We ran HSE06 ΔSCF on r²SCAN+rVV10 geometries on a C atom (in C2H3O; bonded to 3 H and C) of reacted acetic acid (split into C2H3O (on Hf and O) and OH (on Hf)) on bare monoclinic HfO2(001) (coverage 0.95 per nm²) (remark: its lab check passed, but had no case like this; the surface is metastable, as it has a lower form; other products may be lower) and found that its C 1s core-level binding energy (CLBE, from the surface's pre-adsorption vacuum level, aligned to one measured peak) is 291.18 eV.